Calculated properties

Within HSE06, the (100) monoclinic Y5CS5 surface (space group C2/m) (film thickness 11.5 Å) (remark: doubtful: it includes the strain energy of another functional's geometry) is found to have a surface formation energy of 1.33 J m-2. Within LDA, the (11-20) surface of Ba2Zn2SiSn (space group P-6m2) (4.5 Å film) (remark: doubtful: it includes the strain energy of another functional's geometry) is found to have a surface formation energy of 0.89 J m-2. Within HISS+SOC, the (110) orthorhombic YSO surface (space group Cmce) (film thickness 10.2 Å) (remark: doubtful: it includes the strain energy of another functional's geometry) is found to have a surface formation energy of 1.16 J m-2. Within r²SCAN, the (001) tetragonal GdNbO4 surface (space group I41/a) (film thickness 8.3 Å) (remark: doubtful: it includes the strain energy of another functional's geometry) is found to have a surface formation energy of 0.94 J m-2.